Simulation summary

Within RPBE on r²SCAN geometries, Rh substituting for Ru at the (111) coherent twin boundary in Ru (ruthenium metal) [Fm-3m] (remark: not checked against measurements) is found to have a ΔE_seg (site adjacent to the fault plane, nearest position, negative = segregation favored) of 0.143 eV and a minimum segregation energy among sites near the fault, negative if attractive of -0.023 eV.

Within PBEsol on rescaled r²SCAN geometries (VASP), arsenic substituting for silicon at a double Shockley-type stacking fault on (0001), (6,2) in Zhdanov notation, in SiC (silicon carbide) [P63mc] (4H stacking, Zhdanov indices ordered towards the Si face, total charge +1 e) (remark: not checked against measurements; uncertain by about 0.01 eV from the potential step across the fault) is found to have an energy change on moving the guest from a bulk cubic site on its lower-energy side of the polar fault to the site nearest the fault plane (negative if bound) of 0.089 eV and an energy change on moving the guest from a bulk cubic site on its lower-energy side of the polar fault to the lowest-energy site near the fault (negative if bound) of 0.026 eV.